First-principles data

r2SCAN run on MgPd4Zn5 (No. 123) finished: width of the energy range where the principal components of Re ε differ in sign = 0.00 eV, interband ε2 averaged over 800–2500 nm = 38
r2SCAN run on Ni3Pt (No. 44) finished: width of the energy range where the principal components of Re ε differ in sign = 0.00 eV, interband ε2 averaged over 800–2500 nm = 51